Computed values

Task: estimate the LDA result for KGaGeSeS₃ [P1, triclinic] (remark: doubtful).
Answer: hole mass (harmonic mean over directions) 1.010 m_e

Task: estimate the r2SCAN result for AuSn₂Sb [R3̄m, rhombohedral] (+3% biaxial strain in the (0001) plane).
Answer: volume 26 Å³ per atom

Q: What does PBEsol give for Nb₃Mo₃NiAl [Pmm2, orthorhombic] (remark: doubtful)?
A: The resistivity at 300 K is 131 μΩ cm.

Q: What does MACE-MPA-0 (machine-learned potential) give for ZrNbGaC [P6₃mc, hexagonal]?
A: The formation energy is -0.7 eV per atom.

Task: estimate the evGW0@r²SCAN result for MgGa2SiN4 [I-42m] (at 3 GPa).
Answer: theoretical smallest direct gap 5.130 eV

Task: estimate the SevenNet-l3i5 (machine-learned potential) result for Cs₂NaInCl₄ [P2/m, monoclinic].
Answer: bulk modulus 16 GPa

Q: What does PBEsol give for hexagonal OsB (remark: without LO-TO splitting)?
A: The highest zone-center phonon frequency is 589 cm⁻¹.

Q: What does r2SCAN give for Ca₂Pt₃Cu [R3̄m, rhombohedral]?
A: The resistivity times mean free path, ρλ (along c) is 15.53 10⁻¹⁶ Ω m².